{"formula": "W diffusion along the coincidence interface of Ru(0001) with N-terminated TiN(111)", "case": "domain-matched at 16:13 surface unit cells, 13.9° twist, TiN carrying strains of 0.3% and 0.3%", "xc": "DFT (r2SCAN)", "remark": "this method missed its lab check; an idealized interface", "segregation energy from its most stable site in bulk Ru (negative if bound) [eV]": -0.87}
{"formula": "C diffusion along the Σ13 (31-40)[0001] symmetric tilt grain boundary in hcp Ru", "xc": "DFT-PBEsol", "remark": "the same calculation in r2SCAN missed its lab check", "segregation energy from its most stable site in bulk Ru (negative if bound) [eV]": -1.30}
{"formula": "Mn diffusion along the coincidence interface of Ru(0001) with β-Si3N4(0001)", "case": "domain-matched at 25:3 surface unit cells, 30° twist, Si₃N₄ carrying strains of 2.6% and 2.6%", "xc": "DFT-PBEsol", "remark": "the same calculation in r2SCAN missed its lab check; an idealized interface", "segregation energy from its most stable site in bulk Ru (negative if bound) [eV]": -0.35}